tetragonal Cd<sub>4</sub>ZnTe<sub>5</sub> in I-4, #82, temperature: 300 by HSE06 → phonon thermal conductivity in the direction of highest conductivity at 300 K from HSE06 Boltzmann transport calculations 5.22 W/(m K), isotopically pure mean κ<sub>L</sub> at 300 K (HSE06, BTE) 5.15 W/(m K), proportion of heat-carrying phonon scattering due to 4-phonon interactions at 300 K (Peierls-Boltzmann equation, HSE06 hybrid functional) 18.3 %, Λ<sub>50</sub> at 300 K (phonon BTE, HSE06) 206.7 nm, lattice thermal conductivity along the a axis at 300 K from the Boltzmann transport equation with HSE06 5.22 W/(m K), BTE-calculated LTC along the b axis at 300 K using HSE06 5.22 W/(m K)
orthorhombic dicalcium stannide, temperature: 300 by HSE06 → phonon thermal conductivity in the direction of highest conductivity at 300 K from HSE06 Boltzmann transport calculations 1.56 W/(m K), isotopically pure mean κ<sub>L</sub> at 300 K (HSE06, BTE) 1.41 W/(m K), proportion of heat-carrying phonon scattering due to 4-phonon interactions at 300 K (Peierls-Boltzmann equation, HSE06 hybrid functional) 6.2 %, Λ<sub>50</sub> at 300 K (phonon BTE, HSE06) 13.0 nm, lattice thermal conductivity along the a axis at 300 K from the Boltzmann transport equation with HSE06 1.24 W/(m K), BTE-calculated LTC along the b axis at 300 K using HSE06 1.56 W/(m K)
tetragonal GeSiO<sub>4</sub> in I-4, #82 by HSE06 → phonon thermal conductivity in the direction of highest conductivity at 300 K from HSE06 Boltzmann transport calculations 11.74 W/(m K)
CdSnSbP in Cc by HSE06 → phonon thermal conductivity in the direction of highest conductivity at 300 K from HSE06 Boltzmann transport calculations 7.78 W/(m K)
monoclinic TiV<sub>2</sub>O<sub>6</sub> in Cm, #8, temperature: 300 by HSE06 (remark: without scattering by spins) → phonon thermal conductivity in the direction of highest conductivity at 300 K from HSE06 Boltzmann transport calculations 9.87 W/(m K), isotopically pure mean κ<sub>L</sub> at 300 K (HSE06, BTE) 8.25 W/(m K), lattice thermal conductivity along the a axis at 300 K from the Boltzmann transport equation with HSE06 6.63 W/(m K), BTE-calculated LTC along the b axis at 300 K using HSE06 9.87 W/(m K), lattice part of the thermal conductivity parallel to c at 300 K (Boltzmann transport theory, HSE06 hybrid DFT) 8.95 W/(m K)
rhombohedral ZnCoFe<sub>4</sub>O<sub>8</sub> in R3m, #160, temperature: 300 by HSE06 (remark: without scattering by spins) → phonon thermal conductivity in the direction of highest conductivity at 300 K from HSE06 Boltzmann transport calculations 14.50 W/(m K), isotopically pure mean κ<sub>L</sub> at 300 K (HSE06, BTE) 13.98 W/(m K), lattice thermal conductivity along the a axis at 300 K from the Boltzmann transport equation with HSE06 13.60 W/(m K), BTE-calculated LTC along the b axis at 300 K using HSE06 13.60 W/(m K), lattice part of the thermal conductivity parallel to c at 300 K (Boltzmann transport theory, HSE06 hybrid DFT) 14.50 W/(m K)
alpha-neodymium metaborate by HSE06 → phonon thermal conductivity in the direction of highest conductivity at 300 K from HSE06 Boltzmann transport calculations 8.83 W/(m K)
tetragonal KInTe<sub>2</sub> in I4/mcm, #140 by HSE06 → phonon thermal conductivity in the direction of highest conductivity at 300 K from HSE06 Boltzmann transport calculations 2.31 W/(m K)